First-principles data

[r²SCAN+rVV10] α-cristobalite SiO2(101) with 4.9 single silanols per nm², reaction O-SnBr3* + NH3 → O-SnBr2(NH2)* + HBr (co-reactant's ligand exchange; following O-H* + SnBr4 → O-SnBr3* + HBr; the grafted Sn is bonded to one O of the surface), 1.63 nm² cell: length of the newly formed Sn–N bond in the product = 2.02 Å, length of the newly formed H–O bond in the product = 0.99 Å